Relaxed structures from a DFT study of these cases:
- an Al vacancy with added H near the interface of amorphous Al2O3 on amorphous InGaZnO4
- an Al vacancy near the interface of amorphous Al2O3 on amorphous InGaZnO4

They can include metastable forms and reference structures, such as a clean host or a free molecule. Learned potentials proposed many of the starting structures, and made any amorphous part.

A periodic cell (Al51Ga20HIn20O158Zn20), relaxed in r2SCAN:
270
Lattice="11 0 0 0 11 0 0 0 25.6374" pbc="T T T"
O 7.594 9.491 0.235
Ga 8.283 3.74 0.343
O 0.289 9.929 0.255
In 2.575 3.951 0.516
O 5.71 7.18 0.626
Zn 6.916 0.244 0.683
Zn 3.561 0.538 0.684
Ga 5.701 5.303 1.09
O 8.98 5.32 1.079
In 3.589 7.522 1.072
O 1.407 7.726 1.117
In 9.429 9.103 1.09
O 5.89 3.228 1.185
In 10.965 6.148 1.17
O 3.848 5.394 1.312
O 3.1 2.203 1.635
O 9.07 2.648 1.628
O 3.366 9.795 1.57
Zn 10.972 2.887 1.668
O 0.407 0.97 1.766
Zn 1.494 9.645 1.849
O 0.936 4.46 2.173
O 5.787 0.288 2.307
O 9.681 7.521 2.525
Ga 5.824 2.101 2.582
O 8.832 10.564 2.551
O 6.416 5.558 2.862
Zn 8.465 5.795 2.947
O 4.356 7.705 3.075
Ga 10.409 0.294 3.151
Ga 2.876 2.015 3.435
Zn 8.873 2.831 3.549
O 0.44 9.709 3.498
In 4.331 9.885 3.461
O 1.113 6.703 3.666
O 7.174 2.036 3.841
O 4.623 2.674 3.891
Zn 5.022 4.692 3.992
Ga 1.357 4.859 3.965
Ga 10.786 7.948 3.956
O 2.932 0.338 4.123
O 9.357 4.535 4.236
O 1.65 2.987 4.345
Zn 2.932 7.107 4.266
In 6.087 7.341 4.3
In 7.478 10.923 4.26
O 6.088 9.412 4.446
O 10.107 1.447 4.545
O 3.227 5.172 4.552
O 7.98 6.914 4.998
Zn 1.645 10.16 5.031
O 3.02 8.825 5.111
Ga 5.74 2.404 5.523
O 6.2 4.212 5.524
Zn 0.128 2.889 5.648
O 8.839 10.102 5.642
O 10.717 8.094 5.743
O 0.848 4.878 5.868
In 8.301 5 5.947
O 6.671 0.926 6.035
O 5.087 6.799 6.098
In 2.794 4.027 6.358
O 4.142 2.316 6.558
Zn 0.335 6.514 6.728
In 8.755 8.233 6.653
O 0.914 10.723 6.741
In 9.843 0.504 6.759
In 3.946 8.297 6.92
Zn 2.761 0.898 7.071
O 9.735 2.612 7.075
O 1.499 2.514 7.16
O 4.188 10.393 7.312
Zn 5.65 5.362 7.362
O 9.447 6.258 7.357
O 1.82 7.629 7.584
O 7.446 4.44 7.772
O 7.032 8.795 7.763
In 6.407 10.836 7.76
Ga 0.881 9.232 7.87
O 3.981 4.494 8.022
O 8.449 0.414 8.392
O 10.162 8.907 8.445
In 8.061 2.577 8.522
Ga 4.366 2.707 8.541
O 6.046 1.932 8.649
In 0.257 3.08 8.771
Zn 8.52 5.558 8.994
O 4.217 8.308 9.022
O 3.304 1.17 9.071
Ga 3.89 10.203 9.223
O 5.939 6.049 9.255
O 1.974 9.739 9.347
O 10.933 1.1 9.404
O 9.464 3.886 9.62
Zn 2.303 7.568 9.563
In 6.329 8.107 9.598
O 5.669 10.464 9.831
Zn 1.636 0.535 10.009
O 1.673 3.95 10.003
Ga 9.999 7.941 10.04
O 8.358 7.073 10.203
Ga 4.7 5.255 10.335
In 9.361 0.24 10.422
O 4.493 3.386 10.41
O 0.508 6.972 10.378
Zn 5.988 1.377 10.574
O 7.941 1.782 10.655
O 3.221 6.387 10.777
Ga 2.816 3.043 11.207
O 9.81 9.392 11.237
O 2.143 1.401 11.624
In 9.15 3.154 11.643
In 1.196 5.382 11.598
O 6.026 8.335 11.692
O 3.52 9.331 11.83
O 5.423 5.837 12.031
Zn 7.43 6.469 11.997
Ga 4.329 7.491 11.951
O 0.01 3.632 12.234
O 5.199 1.095 12.286
Zn 5.311 10.138 12.317
O 10.076 1.02 12.493
O 8.102 4.709 12.539
O 2.769 4.229 12.605
Ga 0.896 1.211 12.928
Ga 9.903 8.946 13.022
O 8.43 7.765 13.236
Ga 2.393 9.112 13.284
Zn 4.335 4.918 13.443
O 0.617 8.274 13.401
O 3.359 7.34 13.505
O 0.404 5.626 13.609
Ga 5.828 2.009 13.699
O 7.682 2.112 13.672
O 1.536 10.726 13.833
Al 0.083 3.942 14.03
O 5.859 3.84 14.094
Al 7.732 3.917 14.063
O 6.329 10.052 14.112
O 0.876 2.364 14.318
Ga 7.209 8.457 14.387
O 9.559 10.006 14.488
Al 0.616 6.983 14.613
In 9.276 1.113 14.654
O 9.438 3.512 14.723
O 3.078 9.212 15.125
O 5.863 7.433 15.31
Al 3.613 7.476 15.322
O 5.271 1.4 15.398
O 4.099 5.664 15.386
O 7.576 5.145 15.463
Al 1.888 10.438 15.585
O 1.946 6.729 15.676
O 10.254 7.374 15.708
Al 6.182 10.885 15.678
O 3.012 3.354 15.815
O 0.613 4.239 15.947
H 9.588 6.698 15.929
Al 5.758 5.668 15.998
Al 9.766 9.098 16.036
Al 1.351 2.475 16.061
Al 2.42 5.018 16.051
O 8.045 8.609 16.143
O 7.824 0.375 16.162
O 2.201 0.963 16.326
Al 4.523 2.704 16.439
O 0.422 9.718 16.375
O 10.514 1.845 16.524
Al 9.73 3.503 16.555
O 8.601 5.162 16.562
O 5.53 9.685 16.803
O 5.601 4.061 16.918
Al 6.568 8.155 16.994
O 8.015 2.819 17.196
O 3.903 7.643 17.273
O 6.542 6.347 17.512
Al 7.196 4.307 17.629
Al 7.86 1.158 17.741
O 2.469 5.208 17.823
Al 4.164 9.289 17.824
O 2.701 10.142 17.76
O 4.215 1.881 17.955
O 1.475 2.608 18.049
Al 0.954 9.58 18.084
Al 2.569 1.014 18.168
Al 2.712 6.861 18.34
O 10.174 3.604 18.375
O 1.33 7.917 18.534
O 6.451 0.53 18.619
Al 10.815 1.817 18.561
O 10.162 9.096 18.595
O 9.271 0.836 18.748
Al 1.186 4.299 18.684
O 6.847 8.493 18.743
O 0.824 0.231 18.808
O 0.134 5.696 19.012
Al 7.225 6.753 19.163
O 7.558 4.693 19.318
O 8.971 6.747 19.273
Al 10.689 7.421 19.285
Al 9.474 4.986 19.39
Al 5.073 1.49 19.484
O 4.57 9.311 19.609
Al 9.458 10.332 19.664
Al 6.382 9.965 19.782
O 3.266 0.863 19.936
O 3.474 6.718 19.937
O 0.402 1.977 20.405
O 5.977 2.791 20.446
O 1.929 4.216 20.359
O 5.976 6.353 20.364
O 7.975 10.225 20.529
Al 0.967 0.245 20.686
Al 4.867 7.746 20.738
Al 6.135 4.599 20.825
O 2.013 9.744 20.821
O 5.541 0.336 20.868
O 0.072 7.47 21.029
Al 3.723 10.411 20.957
O 9.794 4.641 21.056
Al 2.963 5.473 21.076
O 10.432 10.42 21.084
O 6.222 8.756 21.448
Al 1.304 2.983 21.491
O 4.387 4.568 21.653
Al 6.588 1.637 21.82
Al 1.634 8.192 21.771
Al 0.079 5.779 21.884
O 3.627 8.3 21.976
Al 7.588 9.617 22.142
O 1.846 6.316 22.153
O 8.248 2.332 22.268
O 7.181 4.853 22.32
O 1.005 0.523 22.5
O 2.712 2.451 22.502
Al 8.837 4.167 22.465
O 0.53 4.009 22.677
O 3.854 10.915 22.763
Al 4.144 3.368 22.936
Al 10.61 10.274 22.865
O 6.969 0.099 23.003
O 9.063 9.09 22.987
O 5.61 2.396 23.125
O 9.795 5.95 23.135
Al 2.472 0.858 23.307
O 0.771 8.897 23.276
O 5.02 6.463 23.544
Al 4.148 7.938 23.615
Al 6.567 5.779 23.72
Al 5.337 10.837 23.744
Al 9.281 7.483 23.783
Al 8.709 1.714 23.885
O 10.012 0.537 24.187
O 9.329 3.53 24.205
O 7.578 7.182 24.19
O 5.372 9.133 24.251
Al 0.116 3.94 24.354
O 4.069 3.488 24.698
O 2.833 8.062 24.745
O 2.147 0.54 24.966
Al 5.72 2.654 25.028
Al 1.052 8.418 25.017
O 6.69 4.611 25.089
O 5.192 0.824 25.219
O 7.506 1.952 25.183
O 1.009 5.162 25.223
O 10.273 7.691 25.239
Al 6.573 8.241 25.209
O 0.583 2.582 25.368
Al 0.453 0.753 25.533

A periodic cell (Al51Ga20HIn20O158Zn20, charge -1, net moment 1 μB), relaxed in r2SCAN:
270
Lattice="11 0 0 0 11 0 0 0 25.6374" pbc="T T T"
O 7.589 9.478 0.232
O 0.285 9.906 0.233
Ga 8.284 3.735 0.293
In 2.577 3.936 0.491
Zn 6.868 0.232 0.615
O 5.718 7.169 0.634
Zn 3.601 0.517 0.681
O 8.971 5.319 1.042
Ga 5.696 5.288 1.076
In 3.589 7.513 1.075
O 1.396 7.701 1.112
In 9.423 9.087 1.089
O 5.877 3.228 1.165
In 10.958 6.125 1.153
O 3.84 5.385 1.305
O 3.084 2.195 1.614
O 9.057 2.65 1.588
Zn 10.963 2.861 1.639
O 3.358 9.755 1.552
O 0.409 0.946 1.729
Zn 1.49 9.63 1.827
O 5.635 0.311 2.155
O 0.911 4.436 2.176
O 9.686 7.497 2.524
Ga 5.81 2.081 2.553
O 8.855 10.502 2.608
O 6.409 5.555 2.861
Zn 8.452 5.772 2.902
Ga 10.432 0.286 3.131
O 4.376 7.709 3.083
Ga 2.883 1.996 3.413
In 4.384 9.895 3.416
Zn 8.838 2.822 3.504
O 0.461 9.694 3.497
O 1.131 6.683 3.677
O 7.155 1.957 3.811
O 4.625 2.664 3.877
Ga 10.803 7.929 3.947
Zn 5.02 4.689 4.002
Ga 1.341 4.827 3.962
O 2.955 0.312 4.09
O 9.288 4.532 4.21
Zn 2.951 7.092 4.273
In 6.113 7.364 4.286
O 10.074 1.491 4.443
O 1.671 2.949 4.36
O 6.177 9.45 4.369
In 7.627 10.936 4.401
O 3.214 5.152 4.553
O 7.984 6.939 5.029
Zn 1.681 10.136 5.01
O 3.058 8.807 5.128
Ga 5.722 2.367 5.51
O 6.194 4.172 5.521
Zn 0.09 2.754 5.637
O 10.731 8.062 5.74
O 0.795 4.806 5.844
O 8.934 10.159 5.833
In 8.276 5.005 5.935
O 6.681 0.928 6.083
O 5.117 6.775 6.08
In 2.753 3.95 6.319
O 4.12 2.254 6.541
Zn 0.329 6.454 6.695
In 8.771 8.217 6.676
O 1 10.66 6.759
In 3.982 8.261 6.928
Zn 2.765 0.838 7.081
O 9.714 2.516 7.13
In 9.947 0.387 7.161
O 1.461 2.458 7.165
O 4.208 10.35 7.345
Zn 5.628 5.325 7.363
O 9.453 6.239 7.362
O 1.841 7.537 7.573
O 7.446 4.44 7.768
O 7.016 8.765 7.758
Ga 0.932 9.137 7.842
In 6.386 10.813 7.793
O 3.946 4.453 7.967
O 10.192 8.928 8.434
In 8.017 2.574 8.55
Ga 4.329 2.684 8.528
O 8.357 0.375 8.56
O 6.009 1.922 8.663
In 0.214 3.069 8.769
Zn 8.529 5.555 9.003
O 4.216 8.256 9.03
O 3.28 1.138 9.069
O 10.871 1.004 9.292
O 5.917 6.006 9.264
O 1.974 9.686 9.346
Ga 3.88 10.148 9.264
O 9.432 3.873 9.646
Zn 2.295 7.504 9.556
In 6.33 8.069 9.599
O 5.651 10.432 9.855
Zn 1.593 0.494 9.959
O 1.609 3.956 9.995
Ga 9.993 7.983 10.062
O 8.355 7.093 10.192
O 4.444 3.37 10.393
Ga 4.694 5.232 10.375
O 0.485 6.979 10.38
In 9.319 0.298 10.549
Zn 5.949 1.361 10.579
O 7.884 1.845 10.71
O 3.197 6.355 10.786
Ga 2.762 3.045 11.179
O 9.813 9.415 11.272
O 2.049 1.412 11.557
In 1.155 5.391 11.625
In 9.058 3.223 11.718
O 6.024 8.293 11.698
O 3.525 9.321 11.805
Zn 7.4 6.528 12.049
Ga 4.308 7.467 11.957
O 5.382 5.82 12.056
O 5.204 1.046 12.293
O 10.938 3.683 12.264
Zn 5.322 10.101 12.343
O 10.063 1.034 12.486
O 2.725 4.211 12.585
O 8.055 4.789 12.614
Ga 0.874 1.226 12.929
Ga 9.897 8.998 13.081
O 8.417 7.829 13.253
Ga 2.386 9.11 13.267
O 0.601 8.295 13.436
Zn 4.293 4.857 13.463
O 3.32 7.355 13.496
Ga 5.867 1.957 13.693
O 7.728 2.169 13.704
O 0.439 5.652 13.65
O 1.555 10.745 13.795
O 5.782 3.759 14.016
Al 0.051 3.981 14.067
O 6.343 10.091 14.134
Al 7.672 3.997 14.156
O 0.839 2.381 14.315
Ga 7.208 8.488 14.434
O 9.575 10.056 14.553
Al 0.604 7.013 14.668
In 9.293 1.182 14.754
O 9.428 3.622 14.798
O 3.103 9.241 15.097
Al 3.628 7.508 15.315
O 5.808 7.51 15.327
O 5.299 1.419 15.412
O 4.088 5.688 15.358
O 7.345 5.081 15.529
Al 1.91 10.46 15.547
O 1.956 6.765 15.708
Al 6.2 10.917 15.714
O 3.036 3.373 15.796
O 10.245 7.388 15.762
O 0.66 4.249 15.971
Al 5.723 5.73 16.025
Al 1.379 2.492 16.056
Al 2.434 5.036 16.059
Al 9.776 9.114 16.121
O 7.832 0.425 16.201
H 9.705 6.657 16.155
O 8.035 8.662 16.163
O 2.222 0.975 16.293
O 0.467 9.733 16.342
Al 4.568 2.764 16.436
O 10.539 1.881 16.533
Al 9.794 3.59 16.636
O 5.533 9.727 16.833
O 5.568 4.128 16.99
Al 6.57 8.202 17.019
O 9.041 5.234 17.06
O 8.069 2.89 17.202
O 3.904 7.662 17.277
Al 7.305 4.477 17.432
O 6.567 6.429 17.512
Al 7.88 1.245 17.763
O 2.466 5.216 17.832
Al 4.172 9.302 17.838
O 2.727 10.172 17.752
O 4.247 1.885 17.923
O 1.527 2.596 18.044
Al 0.986 9.605 18.042
Al 2.609 1.04 18.139
Al 2.691 6.878 18.323
O 10.299 3.549 18.48
O 1.33 7.961 18.532
O 10.129 9.122 18.475
O 6.483 0.572 18.629
Al 10.86 1.804 18.583
Al 1.129 4.307 18.646
O 0.835 0.216 18.808
O 9.291 0.858 18.752
O 6.845 8.539 18.762
O 0.082 5.757 18.859
Al 7.226 6.785 19.18
Al 10.669 7.454 19.25
O 7.517 4.76 19.262
Al 9.428 5.044 19.262
O 8.953 6.843 19.401
Al 5.101 1.53 19.454
O 4.574 9.339 19.62
Al 9.463 10.335 19.626
Al 6.394 10.004 19.779
O 3.29 0.902 19.911
O 3.447 6.752 19.926
O 1.853 4.268 20.341
O 0.437 1.933 20.423
O 6 2.809 20.427
O 5.959 6.393 20.369
O 7.993 10.243 20.524
Al 0.983 0.214 20.686
Al 6.178 4.619 20.734
Al 4.857 7.772 20.736
O 2.062 9.749 20.826
O 5.552 0.367 20.859
Al 3.746 10.47 20.925
O 9.798 4.686 20.961
Al 2.954 5.485 21.046
O 0.131 7.467 20.976
O 10.456 10.359 21.046
Al 1.297 2.997 21.466
O 6.208 8.793 21.464
O 4.375 4.571 21.6
Al 6.599 1.669 21.795
Al 0.075 5.782 21.821
Al 1.672 8.175 21.757
O 3.623 8.247 21.997
Al 7.6 9.626 22.127
O 8.271 2.333 22.232
O 1.842 6.287 22.162
O 7.202 4.854 22.27
Al 8.874 4.178 22.39
O 1.006 0.475 22.508
O 2.698 2.457 22.487
O 0.466 3.979 22.645
O 3.858 10.918 22.734
Al 10.617 10.242 22.843
Al 4.144 3.385 22.895
O 6.984 0.108 22.994
O 9.068 9.079 22.974
O 5.621 2.433 23.093
O 9.801 5.949 23.089
Al 2.474 0.854 23.297
O 0.771 8.858 23.261
O 5.031 6.431 23.574
Al 4.151 7.9 23.625
Al 6.586 5.755 23.681
Al 5.342 10.814 23.7
Al 9.286 7.469 23.76
Al 8.705 1.706 23.853
O 10.006 0.522 24.164
O 9.317 3.531 24.183
O 7.584 7.164 24.176
O 5.368 9.118 24.248
Al 0.103 3.922 24.331
O 4.062 3.493 24.666
O 2.832 8.034 24.75
O 2.164 0.529 24.961
Al 5.718 2.662 24.988
Al 1.048 8.389 25.003
O 5.179 0.832 25.146
O 6.691 4.594 25.061
O 7.498 1.943 25.151
O 1.003 5.136 25.21
O 10.265 7.671 25.229
Al 6.574 8.218 25.196
O 0.577 2.562 25.341
Al 0.459 0.732 25.499

A periodic cell (Al51Ga20HIn20O158Zn20), relaxed in r2SCAN:
270
Lattice="11 0 0 0 11 0 0 0 25.6374" pbc="T T T"
O 7.579 9.48 0.214
O 0.285 9.916 0.238
Ga 8.3 3.752 0.319
In 2.574 3.946 0.495
Zn 6.97 0.251 0.704
Zn 3.563 0.538 0.692
O 5.712 7.182 0.659
In 9.416 9.092 1.042
Ga 5.694 5.295 1.075
O 8.972 5.327 1.097
In 3.583 7.513 1.076
O 1.397 7.722 1.136
O 5.851 3.225 1.172
In 10.952 6.148 1.184
O 3.84 5.384 1.312
O 3.087 2.202 1.643
O 9.087 2.659 1.605
Zn 10.989 2.889 1.645
O 3.343 9.809 1.596
O 0.408 0.967 1.739
Zn 1.466 9.646 1.844
O 0.928 4.468 2.177
O 5.812 0.283 2.352
O 8.772 10.617 2.43
O 9.63 7.551 2.525
Ga 5.783 2.117 2.571
O 6.39 5.552 2.859
Zn 8.437 5.823 2.951
Ga 10.347 0.305 3.071
O 4.293 7.696 3.084
Ga 2.832 2.026 3.437
Zn 8.841 2.886 3.502
O 0.379 9.733 3.483
In 4.253 9.878 3.496
O 1.027 6.716 3.684
O 7.153 2.093 3.809
O 4.583 2.687 3.884
Zn 4.974 4.7 3.962
Ga 1.318 4.876 3.967
Ga 10.716 7.986 3.964
In 7.357 10.923 4.116
O 2.884 0.362 4.158
O 9.354 4.556 4.25
Zn 2.853 7.116 4.246
In 6.022 7.323 4.288
O 1.616 3.009 4.35
O 10.09 1.471 4.466
O 3.188 5.191 4.542
O 6.007 9.391 4.468
O 7.927 6.903 4.971
Zn 1.568 10.193 5.035
O 2.921 8.832 5.097
O 8.761 10.059 5.435
Ga 5.708 2.437 5.497
O 6.162 4.244 5.513
Zn 0.098 2.961 5.631
O 10.646 8.133 5.76
O 6.59 0.909 5.931
O 0.835 4.918 5.891
In 8.267 5.004 5.948
O 5.036 6.825 6.108
In 2.779 4.054 6.359
In 9.744 0.545 6.456
O 4.133 2.345 6.563
In 8.656 8.248 6.572
Zn 0.274 6.547 6.734
O 0.792 10.754 6.725
In 3.852 8.306 6.899
Zn 2.733 0.944 7.05
O 9.708 2.624 6.998
O 1.478 2.518 7.13
O 4.095 10.42 7.254
Zn 5.618 5.389 7.366
O 9.386 6.317 7.368
O 1.721 7.697 7.604
O 7.01 8.826 7.743
In 6.32 10.847 7.652
O 7.417 4.442 7.768
Ga 0.803 9.308 7.902
O 3.956 4.517 8.012
O 8.418 0.418 8.119
In 8.065 2.561 8.473
Ga 4.376 2.736 8.546
O 6.053 1.933 8.627
O 10.095 9.068 8.602
In 0.253 3.063 8.739
Zn 8.495 5.534 9.011
O 4.159 8.353 8.987
O 3.276 1.204 9.077
O 5.908 6.085 9.247
Ga 3.844 10.257 9.17
O 1.934 9.798 9.354
O 10.893 1.197 9.636
O 9.45 3.832 9.567
Zn 2.283 7.6 9.563
In 6.279 8.141 9.579
O 5.648 10.474 9.718
O 1.653 3.938 9.985
In 9.327 10.918 9.965
Zn 1.617 0.553 10.105
Ga 9.976 7.899 10.102
O 8.329 7.06 10.202
O 4.505 3.415 10.386
Ga 4.706 5.284 10.373
O 0.503 6.961 10.357
Zn 6.074 1.29 10.541
O 8.05 1.525 10.555
O 3.231 6.445 10.783
Ga 2.825 3.045 11.167
O 9.793 9.371 11.276
In 9.303 2.872 11.539
In 1.196 5.397 11.6
O 5.971 8.437 11.647
O 2.167 1.425 11.694
Ga 4.324 7.566 11.949
O 3.469 9.362 11.915
O 5.439 5.885 12.039
Zn 7.428 6.386 11.974
O 5.314 1.117 12.285
O 10.957 3.762 12.256
O 8.131 4.543 12.269
Zn 5.27 10.161 12.42
O 2.778 4.255 12.518
O 10.107 1.152 12.765
Ga 0.945 1.272 13.046
Ga 9.873 8.885 13.056
O 8.361 7.707 13.213
Ga 2.311 9.116 13.328
Zn 4.091 5.217 13.448
O 0.601 8.24 13.429
O 3.421 7.278 13.538
Ga 5.926 1.973 13.736
O 0.663 5.645 13.693
O 7.732 2.23 13.804
Al 8.041 3.974 13.887
O 1.499 10.743 13.904
Al 0.133 4.028 14.039
O 5.503 3.86 14.1
O 6.325 10.07 14.158
O 1.032 2.54 14.328
Ga 7.237 8.475 14.428
O 9.489 9.917 14.508
O 6.589 4.75 14.615
In 9.316 1.025 14.765
O 9.5 3.908 14.821
Al 0.543 6.991 14.758
O 3.057 9.204 15.118
O 5.3 1.422 15.403
O 5.861 7.445 15.351
Al 3.574 7.494 15.379
O 4.037 5.691 15.454
O 10.16 7.285 15.729
Al 1.885 10.43 15.651
Al 6.19 10.893 15.738
O 1.928 6.782 15.795
O 3.039 3.39 15.89
Al 5.683 5.685 16.012
Al 9.778 8.943 16.036
Al 1.392 2.502 16.093
O 0.657 4.254 16.136
Al 2.396 5.042 16.138
O 7.813 0.428 16.198
O 7.998 8.68 16.183
O 2.224 0.976 16.326
O 10.509 1.885 16.401
O 0.392 9.731 16.395
Al 4.554 2.733 16.46
Al 9.844 3.581 16.66
H 9.237 5.98 16.71
O 5.507 9.707 16.842
O 5.667 4.074 16.922
Al 6.546 8.157 17.003
O 8.087 2.875 17.247
O 8.956 5.14 17.15
O 3.938 7.64 17.319
O 6.67 6.301 17.438
Al 7.27 4.38 17.646
O 2.691 10.135 17.725
Al 7.906 1.209 17.776
O 2.512 5.197 17.904
Al 4.157 9.292 17.867
O 4.264 1.865 17.95
O 1.515 2.552 18.093
Al 0.93 9.575 18.093
Al 2.604 1.012 18.172
Al 2.703 6.866 18.366
O 10.309 3.499 18.519
O 6.501 0.537 18.642
O 1.349 7.943 18.58
O 10.165 9.084 18.621
Al 10.884 1.793 18.722
Al 1.154 4.285 18.672
O 9.319 0.834 18.771
O 6.794 8.454 18.752
O 0.849 0.197 18.869
O 0.121 5.723 18.935
Al 7.237 6.745 19.199
Al 9.475 5.011 19.288
Al 10.688 7.424 19.302
O 7.519 4.709 19.373
O 8.962 6.793 19.394
Al 5.108 1.484 19.486
O 4.568 9.321 19.638
Al 9.476 10.319 19.68
Al 6.393 9.955 19.79
O 3.314 0.856 19.927
O 3.459 6.734 19.967
O 1.891 4.227 20.371
O 5.952 6.352 20.364
O 0.445 1.913 20.499
O 5.985 2.778 20.465
O 7.988 10.193 20.531
Al 0.986 0.187 20.749
Al 6.158 4.593 20.806
Al 4.86 7.743 20.752
O 5.567 0.325 20.881
O 2.059 9.733 20.869
O 9.803 4.661 20.998
O 0.114 7.452 21.034
Al 3.756 10.431 20.973
Al 2.962 5.463 21.077
O 10.437 10.387 21.114
Al 1.319 2.992 21.512
O 6.223 8.748 21.466
O 4.388 4.555 21.649
Al 6.6 1.632 21.827
Al 1.666 8.159 21.789
Al 0.082 5.764 21.854
O 3.636 8.258 22.012
Al 7.596 9.603 22.149
O 1.854 6.28 22.183
O 8.263 2.325 22.264
O 7.192 4.841 22.316
Al 8.865 4.172 22.42
O 2.713 2.434 22.515
O 1.016 0.452 22.563
O 0.497 3.99 22.677
O 3.88 10.915 22.78
Al 4.154 3.355 22.93
Al 10.612 10.235 22.894
O 6.988 0.088 23.019
O 9.065 9.069 23.007
O 5.619 2.381 23.137
O 9.799 5.925 23.121
Al 2.488 0.84 23.327
O 0.769 8.847 23.289
O 5.029 6.431 23.605
Al 4.154 7.904 23.639
Al 6.583 5.755 23.716
Al 9.288 7.454 23.775
Al 5.358 10.819 23.766
Al 8.708 1.71 23.884
O 10.004 0.528 24.203
O 9.323 3.53 24.21
O 7.586 7.157 24.198
O 5.368 9.113 24.261
Al 0.104 3.949 24.353
O 4.07 3.473 24.694
O 2.837 8.045 24.769
O 2.16 0.536 24.988
Al 5.72 2.634 25.029
Al 1.053 8.39 25.022
O 6.704 4.603 25.1
O 5.207 0.805 25.247
O 7.509 1.947 25.191
O 0.999 5.165 25.232
O 10.272 7.663 25.241
Al 6.568 8.215 25.207
O 0.597 2.584 25.353
Al 0.452 0.749 25.509
